| Formula | Space group | System | Method | Remark | Result |
|---|---|---|---|---|---|
| diamond cubic Si | Fd-3m | Bi on Si's site next to Zn on Si's site, charge 0, spin 1/2, about Cs symmetry, nucleus: Si with 1 Zn at 2.33 Å and 3 Si at 2.33 to 2.35 Å, 4.03 Å from the atom with the most spin, mean of 2 alike | DD-PBE0 on HSE06 geometries | probably depends on the cell's size | site spin magnetisation (Voronoi-cell integration) 0.037 electrons |
| C | Fd-3m | Co on C's site, charge 0, spin 1/2, about C2v symmetry, nucleus: Co with 4 C at 1.73 to 1.75 Å, part of the defect and with the most spin | r2SCAN on HSE06 geometries | - | site spin magnetisation (Voronoi-cell integration) 0.506 electrons |
| monoclinic HfO2 | P21/c | Mg on Hf's site next to Nb on Hf's site, charge -2, spin 1/2, about C1 symmetry, nucleus: Hf with 7 O at 2.05 to 2.25 Å, 3.39 Å from the atom with the most spin | DD-PBE0 on HSE06 geometries | - | site spin magnetisation (Voronoi-cell integration) 0.007 electrons |
| sapphire (Al2O3) | - | osmium substitutional on aluminum (Os_{Al}), charge 0, spin 1/2, about C3 symmetry, nucleus: Os with 6 O at 2.02 to 2.04 Å, part of the defect and with the most spin | hybrid DFT (HSE06) | - | site spin magnetisation (Voronoi-cell integration) 0.785 electrons; site-projected net spin of s character (PAW sphere) 0.039 electrons; l = 1 component of the spin population in the atom's PAW sphere 0.006 electrons; N_d↑ − N_d↓ in the atom's PAW sphere 0.770 electrons; f-orbital spin population in the atom's PAW sphere -0.004 electrons |
| diamond-cubic Ge | Fd-3m | vacancy of Ge next to interstitial F, at the measured lattice, charge -1, spin 1, about Cs symmetry, nucleus: Ge with 4 Ge at 2.45 to 2.50 Å, 2.5 Å from the atom with the most spin, mean of 2 alike | PBEsol on HSE06 geometries | the ground state is unsure; probably depends on the cell's size; not a gapped ground state in this method | site spin magnetisation (Voronoi-cell integration) 0.035 electrons |
| monoclinic ZrO2 | P21/c, No. 14 | nickel substitutional on zirconium (Ni_{Zr}), charge +1, spin 1/2, about C1 symmetry, nucleus: Zr with 7 O at 2.04 to 2.26 Å, 4.23 Å from the atom with the most spin | hybrid DFT (HSE06) | a lower, rearranged state exists | site spin magnetisation (Voronoi-cell integration) 0.000 electrons |
| hafnon (HfSiO4) | - | silicon on the hafnium site complexed with silicon on the hafnium site (Si_{Hf}–Si_{Hf}), charge +3, spin 3/2, about C1 symmetry, nucleus: Si with 4 O at 1.60 to 1.67 Å, part of the defect, 4.03 Å from the atom with the most spin | hybrid DFT (HSE06) | - | site spin magnetisation (Voronoi-cell integration) 0.000 electrons |
| HfZrO4 | Pc | F on O's site next to La on Hf's site, polar orthorhombic phase, Hf and Zr in alternate (001) planes, charge +1, spin 1/2, on the O site with 1 Hf and 2 Zr at a mean 2.11 Å, about C1 symmetry, nucleus: La with 7 O at 2.29 to 2.98 Å and 1 F at 2.45 Å, part of the defect, 2.32 Å from the atom with the most spin | r2SCAN on HSE06 geometries | a lower, rearranged state exists | site spin magnetisation (Voronoi-cell integration) 0.033 electrons |
| beta-Si3N4 | P63/m, No. 176 | titanium substitutional on silicon complexed with silicon on the nitrogen site (Ti_{Si}–Si_{N}), charge 0, spin 1/2, on the N site with 3 Si at a mean 1.73 Å, about Cs symmetry, nucleus: Si with 4 N at 1.71 to 1.75 Å, 3.62 Å from the atom with the most spin, mean of 2 alike | DD-PBE0 on HSE06 geometries | - | site spin magnetisation (Voronoi-cell integration) 0.002 electrons |
| 4H-SiC | P63mc, No. 186 | silicon self-interstitial (Si_{i}), 4H polytype, charge +1, spin 1/2, about C1 symmetry, nucleus: Si with 3 C at 1.84 to 1.86 Å and 6 Si at 2.31 to 2.36 Å, part of the defect, 2.36 Å from the atom with the most spin | hybrid DFT (HSE06) | this charge is never the stable one; probably depends on the cell's size; sensitive to the k-mesh | site spin magnetisation (Voronoi-cell integration) 0.040 electrons; site-projected net spin of s character (PAW sphere) 0.002 electrons; l = 1 component of the spin population in the atom's PAW sphere 0.010 electrons; N_d↑ − N_d↓ in the atom's PAW sphere 0.009 electrons |
| hexagonal La2O3 | P-3m1 | Y on La's site next to Y on La's site, charge +1, spin 1/2, about Cs symmetry, nucleus: Y with 7 O at 2.22 to 2.89 Å, part of the defect, 2.56 Å from the atom with the most spin, mean of 2 alike | DD-PBE0 on HSE06 geometries | - | site spin magnetisation (Voronoi-cell integration) -0.011 electrons |
| GaP | - | phosphorus on the gallium site (P_{Ga}), charge -1, spin 1/2, about C3v symmetry, nucleus: Ga with 4 P at 2.32 to 2.38 Å, 4.66 Å from the atom with the most spin, mean of 3 alike | PBEsol on HSE06 geometries | - | site spin magnetisation (Voronoi-cell integration) 0.003 electrons |
| wurtzite AlN | P63mc | Be on Al's site next to a vacancy of Al, charge -1, spin 3/2, about Cs symmetry, nucleus: Al with 4 N at 1.87 to 1.91 Å, 1.87 Å from the atom with the most spin, mean of 2 alike | DD-PBE0 on HSE06 geometries | a state with opposed spins is lower; the ground state is unsure | site spin magnetisation (Voronoi-cell integration) 0.001 electrons |
| rutile SnO2 | - | iridium substitutional on tin (Ir_{Sn}), charge +1, spin 1, about D2h symmetry, nucleus: Sn with 6 O at 2.06 to 2.07 Å, 4.77 Å from the atom with the most spin, mean of 4 alike | hybrid DFT (HSE06) | - | site spin magnetisation (Voronoi-cell integration) 0.000 electrons |
| zinc-blende Si0.5Ge0.5 | F-43m, No. 216 | manganese in an interstitial position (Mn_{i}), an ordered alloy, charge 0, spin 3/2, about C3v symmetry, nucleus: Si with 4 Ge at 2.39 to 2.48 Å and 1 Mn at 2.45 Å, 2.45 Å from the atom with the most spin, mean of 3 alike | DD-PBE0 on HSE06 geometries | the ground state is unsure | site spin magnetisation (Voronoi-cell integration) 0.023 electrons |
| GaN | - | scandium substitutional on gallium complexed with a calcium substitutional on gallium (Sc_{Ga}–Ca_{Ga}), charge +1, spin 1, about Cs symmetry, nucleus: Ga with 4 N at 1.93 to 1.95 Å, 4.66 Å from the atom with the most spin, mean of 2 alike | r2SCAN on HSE06 geometries | - | site spin magnetisation (Voronoi-cell integration) 0.003 electrons |
| GaAs | - | vacant gallium site complexed with a boron substitutional on gallium (Va_{Ga}–B_{Ga}), charge -2, spin 1/2, about Cs symmetry, nucleus: Ga with 4 As at 2.45 to 2.49 Å, 5.76 Å from the atom with the most spin | r2SCAN on HSE06 geometries | - | site spin magnetisation (Voronoi-cell integration) 0.018 electrons |
| cubic Y2O3 | Ia-3 | Al on Y's site next to Ca on Y's site, charge 0, spin 1/2, on the Y site with 6 O at a mean 2.28 Å and the Y site with 6 O at a mean 2.28 Å, about C1 symmetry, nucleus: Y with 6 O at 2.23 to 2.38 Å, 2.28 Å from the atom with the most spin | PBEsol on HSE06 geometries | a lower, rearranged state exists | site spin magnetisation (Voronoi-cell integration) -0.007 electrons |
| h-BN | - | beryllium substitutional on boron complexed with boron on the nitrogen site (Be_{B}–B_{N}), at the measured lattice, charge 0, spin 1/2, about Cs symmetry, nucleus: N with 3 B at 1.41 to 1.46 Å, 2.66 Å from the atom with the most spin, mean of 2 alike | r2SCAN on HSE06 geometries | - | site spin magnetisation (Voronoi-cell integration) 0.032 electrons |
| InP | - | carbon substitutional on phosphorus complexed with a carbon substitutional on phosphorus (C_{P}–C_{P}), charge +1, spin 1/2, about Cs symmetry, nucleus: P with 4 In at 2.55 to 2.57 Å, 2.55 Å from the atom with the most spin, mean of 2 alike | DD-PBE0 on HSE06 geometries | this charge is never the stable one | site spin magnetisation (Voronoi-cell integration) 0.042 electrons |
| alpha-quartz SiO2 | - | germanium substitutional on silicon complexed with a gallium substitutional on silicon (Ge_{Si}–Ga_{Si}), charge 0, spin 1/2, about C1 symmetry, nucleus: Si with 4 O at 1.60 to 1.62 Å, 3.97 Å from the atom with the most spin | hybrid DFT (HSE06) | HSE06, which gave the structure, may spread the hole too far | site spin magnetisation (Voronoi-cell integration) 0.000 electrons; N_d↑ − N_d↓ in the atom's PAW sphere 0.001 electrons |